1. orthorhombic Hg$_{3}$ZnSeSTe$_{2}$ [Amm2]: PBE0 ΔH$_{mix}$ relative to Hg$_{3}$ZnSe$_{2}$Te$_{2}$ (Amm2) and Hg$_{3}$ZnS$_{2}$Te$_{2}$ (Amm2) -3.121 meV/atom